Computed values

Task: estimate the r²SCAN+rVV10 result for RbKNa2S2 (P4mm) (at 300 K).
Answer: wavenumber below which vibrational modes carry 50% of the heat current 46 cm^-1 and wavenumber below which vibrational modes carry 90% of the heat current 167 cm^-1

Q: What does r2SCAN meta-GGA give for trigonal BaMg5As4 (#164) (T/K = 300)?
A: The wavenumber below which vibrational modes carry 50% of the heat current is 67 cm^-1 and the wavenumber below which vibrational modes carry 90% of the heat current is 156 cm^-1.

Task: estimate the r²SCAN+U result for triclinic Co3Cr4(PO4)6 (#2) (T/K = 600).
Answer: wavenumber below which vibrational modes carry 50% of the heat current 72 cm^-1 and wavenumber below which vibrational modes carry 90% of the heat current 229 cm^-1

Q: What does r2SCAN meta-GGA give for orthorhombic BiNbO4 (T/K = 300)?
A: The wavenumber below which vibrational modes carry 50% of the heat current is 60 cm^-1 and the wavenumber below which vibrational modes carry 90% of the heat current is 297 cm^-1.

Task: estimate the r2SCAN meta-GGA result for triclinic Ca4TiN4 (#2) (T/K = 600).
Answer: wavenumber below which vibrational modes carry 50% of the heat current 74 cm^-1 and wavenumber below which vibrational modes carry 90% of the heat current 256 cm^-1

Q: What does r2SCAN meta-GGA give for tetragonal La2MgO2Se2 (#115) (T/K = 300)?
A: The wavenumber below which vibrational modes carry 50% of the heat current is 71 cm^-1 and the wavenumber below which vibrational modes carry 90% of the heat current is 331 cm^-1.

Task: estimate the r2SCAN meta-GGA result for tetragonal MnFe4SiB2 (#140) (T/K = 300).
Answer: wavenumber below which vibrational modes carry 50% of the heat current 106 cm^-1 and wavenumber below which vibrational modes carry 90% of the heat current 220 cm^-1

Task: estimate the r²SCAN+rVV10 result for rhombohedral Cs2Rb2ZnAs2 (#166) (T/K = 300).
Answer: wavenumber below which vibrational modes carry 50% of the heat current 24 cm^-1 and wavenumber below which vibrational modes carry 90% of the heat current 58 cm^-1

Task: estimate the r2SCAN meta-GGA result for Ti3P-type Nb3Si (T/K = 600).
Answer: wavenumber below which vibrational modes carry 50% of the heat current 67 cm^-1 and wavenumber below which vibrational modes carry 90% of the heat current 132 cm^-1

Task: estimate the r²SCAN+rVV10 result for monoclinic Ba2GeTe2Se2 (#11) (T/K = 300).
Answer: wavenumber below which vibrational modes carry 50% of the heat current 25 cm^-1 and wavenumber below which vibrational modes carry 90% of the heat current 79 cm^-1

Q: What does r2SCAN meta-GGA give for Ce2AuP2O (P-1) (at 300 K)?
A: The wavenumber below which vibrational modes carry 50% of the heat current is 35 cm^-1 and the wavenumber below which vibrational modes carry 90% of the heat current is 100 cm^-1.

Task: estimate the r2SCAN meta-GGA result for Gd2GeO5 (P21/c) (at 600 K).
Answer: wavenumber below which vibrational modes carry 50% of the heat current 53 cm^-1 and wavenumber below which vibrational modes carry 90% of the heat current 297 cm^-1

Q: What does r²SCAN+rVV10 give for cubic BaCl2 (Fm-3m) (at 300 K)?
A: The wavenumber below which vibrational modes carry 50% of the heat current is 42 cm^-1 and the wavenumber below which vibrational modes carry 90% of the heat current is 136 cm^-1.

Q: What does r2SCAN meta-GGA give for orthorhombic PbAl2O4 (#40) (T/K = 300)?
A: The wavenumber below which vibrational modes carry 50% of the heat current is 124 cm^-1 and the wavenumber below which vibrational modes carry 90% of the heat current is 448 cm^-1.

Task: estimate the r2SCAN meta-GGA result for double perovskite Sr2LaBiO6 (T/K = 300).
Answer: wavenumber below which vibrational modes carry 50% of the heat current 44 cm^-1 and wavenumber below which vibrational modes carry 90% of the heat current 154 cm^-1

Task: estimate the r²SCAN+rVV10 result for orthorhombic BaLa2Se4 (#62) (T/K = 300).
Answer: wavenumber below which vibrational modes carry 50% of the heat current 40 cm^-1 and wavenumber below which vibrational modes carry 90% of the heat current 99 cm^-1